Calculated properties

HSEsol predicts that a substitutional Si impurity at the P site (Si_{P}) in cristobalite-type BPO4 (on 1 of 5 sublattice sites) has a theoretical max. energy gap near E_F of 7.785 eV, a theoretical highest occupied to lowest unoccupied eigenvalue gap of 0.568 eV, a total magnetic moment per cell of 1 Bohr magnetons and a maximum local spin moment of 0.202 Bohr magnetons.
vdW-DF2 predicts that the (100) WP2 surface [No. 12] (3.7 Å slab) has a DOS within ~0.2 eV of E_F of 0.596 states/eV per atom.
r²SCAN+D3(BJ) gives a substitutional Ga impurity at the Sn site (Ga_{Sn}) (site 1 of 5) in SnC [No. 156] (on 1 of 15 sublattice sites) (remark: doubtful) a total magnetic moment per cell of 0.188 Bohr magnetons and a maximum local spin moment of 0.027 Bohr magnetons.
r2SCAN predicts that Sc substituting for W in ZrWMo2Si4 [Pmm2] (1 in 4) has a DOS within ~0.4 eV of E_F of 0.407 states/eV per atom.
PBEsol gives the (10-10) AuCuSn2 surface [No. 164] (11.0 Å slab) a DOS within ~0.2 eV of E_F of 0.437 states/eV per atom.
LDA gives the (110) surface of Ni2AuSn [Fm-3m] (8.8 Å film) a theoretical energy band gap of 0.00 eV.
PBE predicts that the (10-10) Mg2SnZn3S3Se3 surface [No. 157] (12.1 Å slab) has an average nearest-neighbor distance ⟨d_NN⟩ of 2.435 angstrom, a film thickness (nucleus to nucleus) of 11.39 angstrom and a shortest interatomic distance of 2.296 angstrom.
PBE predicts that Ta3Cu [No. 221] (remark: doubtful: it includes the strain energy of another functional's geometry) has an enthalpy of formation of 0.15 eV per atom.
LDA predicts that the (001) surface of CoNiGeSi [P21/m] (5.8 Å film) has a DOS within ~0.2 eV of E_F of 0.576 states/eV per atom.
LDA gives Ge substituting for Ga (next to 1 Ga and 3 Se) in Ga2SeS [P-6m2] (1 in 16) (remark: doubtful: the moment doesn't fit the electron count, so bands are partly filled on this k-mesh) a total magnetic moment per cell of 0.556 Bohr magnetons and a maximum local spin moment of 0.087 Bohr magnetons.
PBE gives the (10-10) HfTa2C3 surface [No. 164] (8.3 Å slab) a DOS within ~0.2 eV of E_F of 0.334 states/eV per atom.
PBE gives the (11-20) GaAlP2 surface [No. 156] (9.7 Å slab) an IP of 5.62 eV.
LDA gives a substitutional La impurity at the Ba site (La_{Ba}) in rock-salt BaS [No. 225] (x_La = 6.25%) a theoretical max. energy gap near E_F of 1.901 eV and a theoretical highest occupied to lowest unoccupied eigenvalue gap of 0.000 eV. As measured, undoped BaS (rock salt, Fm-3m) has a band gap of 3.8 eV (indirect).
PBEsol predicts that CsRbSnI6 [F-43m] has a volume per atom of 42.4 Å^3/atom.
LDA predicts that MgSn2GeO4 [No. 6] has a m_e* of 0.42 m_e.
PBE gives Hf4Sn2SiGeO16 [No. 115] an enthalpy of formation of -2.61 eV per atom.